Calculations on the reaction La* + 3 F* + 3 CH3OH(g) → La vacancy + La(OCH3)3(g) + 3 HF(g) at a top La atom (originally bonded to 9 F) on (0001) LaF3 (in-plane supercell area: 1.33 nm2) with rev-vdW-DF2//r2SCAN+rVV10 (remark: r2SCAN+rVV10 missed its lab check on which materials etch) yield an overall reaction energy per atom removed of 7.20 eV.

With r2SCAN+rVV10, we obtain for the etch reaction ZrF4(s) + 3 HBr(g) → ZrFBr3(g) + 3 HF(g) of ZrF4(s) in C2/c an overall reaction energy per atom removed of 3.12 eV.